Simulation summary

InGaZnO4 in a low-density amorphous state at 4.75 g/cm³, O atom (of a hydroxyl; neighbours In at 2.24 Å (which has 6 O), In at 2.25 Å (6 O), In at 2.26 Å (5 O); H at 0.976 Å; 0.98 Å from the defect) at interstitial H (charge -1; as a hydroxyl; nearest metals In at 2.7 Å, In at 2.8 Å, In at 2.8 Å, Ga at 2.8 Å and Ga at 2.9 Å) | r2SCAN (remark: such values missed their lab check; a learned potential made the glass; it may ionize in a larger cell; metals trap two of the electrons, and in HSE06 such forms are almost never as stable as charge +1; includes a lasting rearrangement of the glass) | ¹⁷O QCC (C_Q): -5.59 MHz | quadrupolar asymmetry parameter ηQ: 0.42